DFT results

At the harmonic transition-state theory on rev-vdW-DF2 level, the reaction Al(C2H5)(hfac)* → Al(hfac)* + C2H5* on Al/Cu-terminated θ-CuAl2(101) (hfac: hexafluoroacetylacetonate) (remark: this method missed its lab check on barriers) shows a log10 of the forward rate constant in s⁻¹ (200 °C) of 4.1, a log10 of the forward rate constant in s⁻¹ (300 °C) of 5.6, a log10 of the forward rate constant in s⁻¹ (400 °C) of 6.7 and a log10 of the backward rate constant in s⁻¹ (300 °C, per site at unit coverages) of 9.9.

According to harmonic transition-state theory on rev-vdW-DF2, the reaction Si2Cl6* → 2 SiCl3* on Si-terminated CoSi2(111) precovered with 2.7 (EtCp) per nm² (1.49 nm² cell) (remark: this method missed its lab check on clean surfaces' barriers; only an estimate, as no saddle converged; may be too fast, as any rise to the separated fragments isn't counted) has a log10 of the forward rate constant in s⁻¹ (200 °C) of -13.8, a log10 of the forward rate constant in s⁻¹ (300 °C) of -8.9, a log10 of the forward rate constant in s⁻¹ (400 °C) of -5.4 and a log10 of the reaction probability per collision from the gas (300 °C, if the layer doesn't block it) of -22.5.

At the harmonic transition-state theory on rev-vdW-DF2 level, SiHI3* dissociation to SiHI2* and I* on Mo/Si-terminated t-MoSi2(110) (remark: this method missed its lab check on barriers; it probably has a faster way to split; further bonds break past the saddle) shows a log10 of the forward rate constant in s⁻¹ (200 °C) of 9.3, a log10 of the forward rate constant in s⁻¹ (300 °C) of 9.9, a log10 of the forward rate constant in s⁻¹ (400 °C) of 10.3, a log10 of the backward rate constant in s⁻¹ (300 °C, per site at unit coverages) of 4.0 and a log10 of the reaction probability per collision from the gas (300 °C) of 0.0.

According to harmonic transition-state theory on r²SCAN+rVV10//rev-vdW-DF2, the reaction Ir(C2H4)2(Cp)* → Ir(C2H4)(Cp)* + C2H4* on Ir(111) precovered with 7.4 O per nm² (1.61 nm² cell) (remark: the same calculation in rev-vdW-DF2 missed its lab check on clean surfaces' barriers; the barrier may be far too high, as the path may not begin at the reactant's lowest pose; DFT didn't follow the whole path; may be too fast, as any rise to the separated fragments isn't counted) has a log10 of the forward rate constant in s⁻¹ (200 °C) of -0.8, a log10 of the forward rate constant in s⁻¹ (300 °C) of 1.8 and a log10 of the forward rate constant in s⁻¹ (400 °C) of 3.6.

At the harmonic transition-state theory on r²SCAN+rVV10//rev-vdW-DF2 level, the reaction Al(iPr-amd)* → Al* + iPr-amd* on Al-terminated NiAl(100) (iPr-amd: N,N'-diisopropylacetamidinate) (remark: the same calculation in rev-vdW-DF2 missed its lab check on barriers) shows a log10 of the forward rate constant in s⁻¹ (200 °C) of 5.4, a log10 of the forward rate constant in s⁻¹ (300 °C) of 6.9, a log10 of the forward rate constant in s⁻¹ (400 °C) of 7.9 and a log10 of the backward rate constant in s⁻¹ (300 °C, per site at unit coverages) of 0.0.

According to harmonic transition-state theory on rev-vdW-DF2, the reaction MoCp2* → Mo(Cp)* + (Cp)* on Mo(321) (remark: this method missed its lab check on barriers; an adsorbate's ring lies on the surface, and has nearly left its metal; the barrier may be too low, as DFT didn't follow the whole path) has a log10 of the forward rate constant in s⁻¹ (200 °C) of 10.6, a log10 of the forward rate constant in s⁻¹ (300 °C) of 11.0 and a log10 of the forward rate constant in s⁻¹ (400 °C) of 11.3.

According to harmonic transition-state theory on rev-vdW-DF2, AlHCl2* → AlHCl* + Cl* on Al/Cu-terminated η2-CuAl(001) (axes b < c < a) (remark: this method missed its lab check on barriers) has a log10 of the forward rate constant in s⁻¹ (200 °C) of 8.8, a log10 of the forward rate constant in s⁻¹ (300 °C) of 9.5, a log10 of the forward rate constant in s⁻¹ (400 °C) of 10.1, a log10 of the backward rate constant in s⁻¹ (300 °C, per site at unit coverages) of 9.4 and a log10 of the reaction probability per collision from the gas (300 °C) of 0.0.

At the harmonic transition-state theory on rev-vdW-DF2 level, the reaction Rh(Me-amd)(CO)2* → Rh(CO)2* + Me-amd* on Rh(111) precovered with 10.2 Si per nm² (1.57 nm² cell, Me-amd: N,N'-dimethylacetamidinate) (remark: this method missed its lab check on clean surfaces' barriers; the surface itself rearranges; may be too fast, as any rise to the separated fragments isn't counted) shows a log10 of the forward rate constant in s⁻¹ (200 °C) of 11.7, a log10 of the forward rate constant in s⁻¹ (300 °C) of 11.9, a log10 of the forward rate constant in s⁻¹ (400 °C) of 12.0 and a log10 of the reaction probability per collision from the gas (300 °C) of 0.0.